| crystal | symmetry | functional | L* | CIE 1976 a* coordinate | CIELAB b* | C*ab |
|---|---|---|---|---|---|---|
| YCrIn5 | P4/mmm | DFT (r2SCAN) | 83 | 0.00 | -1 | 1 |
| Pd2TiAl | P4/mmm | DFT (r2SCAN) | 73 | 5 | 4 | 6 |
| Ba2AlSb2 | Ibam | r²SCAN+rVV10 | 63 | 0.00 | -6 | 6 |
| Sb3As | R-3m | r²SCAN+rVV10 | 97 | 0.00 | 0.00 | 0.00 |
| BaGaBi3 | Pmn21 | r²SCAN+rVV10 | 76 | -1 | 0.00 | 1 |
| MgIn | R-3m | DFT (r2SCAN) | 89 | -6 | -6 | 9 |
| LaNiCuGa5 | Imm2 | DFT (r2SCAN) | 82 | 1 | 3 | 3 |
| Ca3CuZn | C2/m | DFT (r2SCAN) | 88 | 0.00 | 13 | 13 |
| Pt9AuSn2 | P4/mmm | DFT (r2SCAN) | 84 | 0.00 | 7 | 7 |
| RhGe4P4 | P1 | DFT (r2SCAN) | 71 | -5 | -4 | 7 |
| InTa2Te4 | Imm2 | r²SCAN+rVV10 | 69 | -1 | 1 | 1 |
| Ti2VIr | P42/mmc | DFT (r2SCAN) | 84 | -1 | 8 | 8 |
| BaRhIn4 | Cmcm | DFT (r2SCAN) | 83 | 0.00 | 5 | 5 |
| Y2PdPt2 | P4/mbm | DFT (r2SCAN) | 76 | 0.00 | 1 | 1 |
| Sr2Rh3PtBi4 | P-4m2 | r²SCAN+rVV10 | 73 | -2 | 12 | 12 |
| Sc5CS4 | I4/mmm | DFT (r2SCAN) | 57 | -1 | 7 | 7 |